Calculated properties

formula; space group; functional; result
Ca2AcUO6; R3; r2SCAN+U; saturation magnetic polarisation J_s 0.073 T
YRh5InAs2; P4/mmm; r2SCAN; "free-carrier plasma frequency 3.14 eV; root-mean-square Fermi velocity 3.32 ×10⁵ m/s; resistivity–mean free path product (ρλ) 18.3 ×10⁻¹⁶ Ω m²; minimum plasma energy ħω_p 2.71 eV; maximum Drude plasma frequency 3.33 eV; resistivity–mean free path product along the best axis 15.1 ×10⁻¹⁶ Ω m²"